First-principles data

* wurtzite gallium nitride, Co-on-Ga substitution, charge 0, spin 2, about Cs symmetry, nucleus: Ga with 4 N at 1.94 to 1.96 Å, 3.18 Å from the atom with the most spin: HSE06 nuclear quadrupole coupling constant (NQCC) of gallium-69 2.35 MHz, quadrupolar asymmetry parameter η_Q 0.80, integrated spin magnetization in the atom's Voronoi volume 0.008 electrons, local s-channel spin population (PAW-sphere projection) 0.001 electrons, spin-up minus spin-down p occupation in the atom's PAW sphere 0.005 electrons, d-orbital spin population in the atom's PAW sphere 0.003 electrons
* beta-Ga2O3 (C2/m), vacancy of Ga, charge +1, spin 1, on the Ga site with 4 O at a mean 1.84 Å, about C1 symmetry, nucleus: Ga with 5 O at 1.88 to 2.05 Å, part of the defect, 3.5 Å from the atom with the most spin: HSE06 (remark: a lower, rearranged state exists; the state is in doubt) nuclear quadrupole coupling constant (NQCC) of gallium-69 -25.9 MHz, quadrupolar asymmetry parameter η_Q 0.76, integrated spin magnetization in the atom's Voronoi volume -0.002 electrons, spin-up minus spin-down p occupation in the atom's PAW sphere -0.001 electrons